Computed values

Crystal  Case  Method  Remark  Surface energy per unit area (mean of both faces, relative to the crystal and free O2 at 0 K) [J/m2]  Formation energy relative to monoclinic P21/c bulk and gas-phase O2 at 0 K [meV per cation]  ΔE_rxn for bare film + O2 → surface peroxide, per O added (negative if exothermic) [eV]  abs. face-to-face vacuum-level offset [eV]  IE shift vs. bare film (from bulk Ev, avg. of both faces) [eV]
slab model of the tetragonal HfO2 (001) surface (P42/nmc, free-standing, 6 cation layers)  hkl for a 3.6 × 3.6 × 5.2 Å cell, 2 O_ads (peroxo) per 25 Å² cell per side  HSE06 on r2SCAN+rVV10 geometries  not checked against measurements; it may have no barrier to the lower form; only metastable  2.03  692.2  0.558  1.64  0.39